First-principles data

Within rev-vdW-DF2, a 6-layer stack of BN in Ab Bc Ca Ab Bc Ca stacking (atomic planes listed from the bottom, A/B/C for anions and a/b/c for cations) (remark: not checked against measurements) is found to have a mean electrostatic potential at layer 2's atoms minus layer 1's (from the bottom) of 163.0 mV, a mean electrostatic potential at layer 3's atoms minus layer 2's (from the bottom) of 143.3 mV, a mean electrostatic potential at layer 4's atoms minus layer 3's (from the bottom) of 141.8 mV, a mean electrostatic potential at layer 5's atoms minus layer 4's (from the bottom) of 140.0 mV and a mean electrostatic potential at layer 6's atoms minus layer 5's (from the bottom) of 107.9 mV.